Simulation summary

InGaZnO4 (IGZO) in P2/m, #10, defect pair of a Zn monovacancy and Zn-site Al, cation-ordered structure, total magnetic moment 1 μB for q = +2 and 0 μB for q = +1 | r²SCAN (remark: one charge is never the lowest (negative U)) | mass-weighted displacement ΔQ between the charge states (+2/+1) 3.34 amu^½ Å | largest displacement of an atom between the charge states (+2/+1) 0.31 Å
amorphous Ga-Zn oxide (Ga:Zn = 2:1), Ga atom (bonded to 4 O; 3.95 Å from the defect) at interstitial H (charge -1; as a hydroxyl; nearest metals Ga at 2.5 Å, Zn at 2.5 Å, Ga at 2.5 Å, Ga at 2.7 Å and Ga at 2.8 Å) | r²SCAN (remark: such values missed their lab check; a learned potential made the glass; metals trap two of the electrons) | quadrupole coupling C_Q of ⁷¹Ga 11.7 MHz | field-gradient asymmetry η 0.32
amorphous SiO_x network with stoichiometry x = 1.5 (represented by Si44O66), reaction Si-Si + HCl → Si-Cl + H-Si of one molecule with one Si-Si bond, selected typical bond: 2.31 Å, target Si coordination: 1 O and 3 Si, leaving Si coordination: 3 O and 1 Si, angles to the bond at the leaving atom: 105°, 111°, 116° | r2SCAN on r2SCAN+rVV10 geometries (remark: the same calculation in r2SCAN+rVV10 missed its lab check on reaction energies; the glass is a bond-switching model) | reaction energy (from the free gas and the empty glass, negative if favourable) 0.38 eV
pristine (110) surface of rutile SnO2, ordered monolayer of the thiol C7H8S (R-SH → RS* + H*, R = benzyl, H* on a surface anion), 3.11 molecules/nm², 2 per cell | BEEF-vdW on rev-vdW-DF2 geometries (remark: not checked against measurements; sensitive to the slab's thickness) | reaction energy per molecule (from the uncoated surface and the gas, negative if favourable) -1.71 eV
a 4-atom Nb cluster on bare Ge(100), with buckled dimers (p(2×2)), unreacted with the surface | r2SCAN+rVV10 (remark: this method missed its lab check; an atom lies within the surface; may include a change of the surface itself; the flat form isn't level) | energy of the heaped or upright form less the flat-lying form 1.47 eV
an NbOI2-type monolayer of NbOFCl (F above, Cl below), relaxed from a polar start | GGA-PBEsol (remark: not checked against measurements; another form is lower than the polar one) | lattice constant along the metal-oxygen chain axis 3.841 Å | lattice constant along the halogen-bridged axis 6.311 Å | thickness between its outer atomic planes 3.48 Å | metal dimerization (long minus short metal-metal distance across the halogen bridges) 0.673 Å | in-plane 2D polarization 118 pC/m | electrostatic potential step (vacuum above minus below) -0.995 V
outward Cl diffusion step at the Al3Sc(111) surface terminated by Al and Sc, Cl coverage 1.1 nm⁻², outward, lowest-energy site at 2.15–4.3 Å depth → lowest-energy surface site | r2SCAN+rVV10 on rescaled rev-vdW-DF2 geometries (remark: not checked against measurements; a host atom moved far off its site; the saddle leads to a state with a displaced host atom; not the effective barrier, as the route passes a lower minimum that would trap the atom) | energy of the saddle point relative to the starting site (without zero-point energy) 0.14 eV
periclase (magnesium oxide), Mg-site Tc, charge 0, spin 1/2, about D4h symmetry, nucleus: Tc with 6 O at 2.15 to 2.21 Å, part of the defect and with the most spin | r2SCAN on HSE06 geometries | net spin on the atom (in its Voronoi cell) 0.821 electrons
bare GaAs(110), surface Ga atom (bonded to H and 3 As; 0.1 Å below the adsorbate-free surface's top heavy atom) beside the adsorbed product of the step H2 → H* + H* (H2 dissociates at a bond to H), coverage 0.74 per nm² | HSE06 ΔSCF on r2SCAN+rVV10 geometries (remark: its lab check passed, but had no case like this; its calibration, in a metal, may not carry over; the product may have lower forms) | core-level Ga 2p3/2 binding energy (from the vacuum level of the adsorbate-free surface, calibrated to one measured line) 1121.59 eV
amorphous indium gallium zinc oxide with an atomic ratio of In:Ga:Zn = 2:3:1, In atom (with a share of the trapped electrons; neighbours O at 2.14, 2.19 and 2.23 Å; nearest metal Ga at 2.99 Å; 1.63 Å from the defect) at an O vacancy (charge 0; the missing O was bonded to 1 In and 2 Ga; nearest metals In at 1.6 Å, Ga at 1.8 Å, Ga at 2.1 Å, In at 2.9 Å and In at 3.6 Å) | LAK ΔSCF on r2SCAN geometries (remark: not checked against measurements; a learned potential made the glass) | core-level In 3d binding-energy shift (relative to its element's mean in the defect-free film) -0.82 eV
amorphous oxide of Ga and Zn in the atomic ratio 1:5, O atom (neighbours Ga at 1.85 Å (which has 4 O), Zn at 1.91 Å (4 O), Zn at 2.04 Å (4 O), Zn at 2.09 Å (4 O)), no defects, quench #5 | r2SCAN ΔSCF (remark: not checked against measurements; a learned potential made the glass) | core-level O 1s binding-energy shift (relative to its element's mean in the defect-free film) 0.41 eV
ligand-exchange reaction BHBr2 + BH3 → BH2Br + BH2Br in the gas phase | collision theory for hard spheres 5 Å across (remark: not checked against measurements; no saddle was found, and the real rate may be far lower) | log10 of an upper bound on the rate constant in cm³ molecule⁻¹ s⁻¹ (100 °C, high-pressure limit) -9.2 | log10 of an upper bound on the rate constant in cm³ molecule⁻¹ s⁻¹ (200 °C, high-pressure limit) -9.2 | log10 of an upper bound on the rate constant in cm³ molecule⁻¹ s⁻¹ (300 °C, high-pressure limit) -9.1 | log10 of an upper bound on the rate constant in cm³ molecule⁻¹ s⁻¹ (400 °C, high-pressure limit) -9.1
first transition state in the aqueous cleavage of the Si-O bond of Si(OH)3-OB(OH)2 (a cluster model of borosilicate glass) by two HF, 3 further explicit waters, etchant at 1 mol/L, its parts already together, associative path; at this point: Si-F forms and 3 H transfers | ωB97M-V/SMD//B3LYP-D4 | Si-O Wiberg bond order (bond to the leaving group) 0.62 | intrinsic atomic orbital charge on the central Si 1.93 e | intrinsic atomic orbital charge on the leaving O -0.87 e | Si-F Wiberg bond order (forming bond) 0.20
Zn at the (21-31) twin boundary in hcp Ru, 1.07 solute atoms per nm² | GGA-PBEsol (remark: the same calculation in r2SCAN missed its lab check) | segregation energy from its most stable site in bulk Ru (negative if bound) (most stable site) -0.63 eV
alpha-Al2O3 in R-3c, C on O's site next to Y on Al's site, charge +3, spin 1/2, about C1 symmetry, nucleus: O with 4 Al at 1.84 to 1.96 Å, 2.52 Å from the atom with the most spin | DD-PBE0 on HSE06 geometries (remark: the sign means little, as η is near 1) | quadrupole coupling eQVzz/h of ¹⁷O 2.15 MHz
m-hafnium oxide, defect pair of Hf-site W and Hf-site Sr, charge -1, spin 1/2, about C1 symmetry, nucleus: Hf with 7 O at 2.03 to 2.24 Å, 3.55 Å from the atom with the most spin | HSE | net spin on the atom (in its Voronoi cell) 0.001 electrons | net d spin on the atom (in its PAW sphere) 0.001 electrons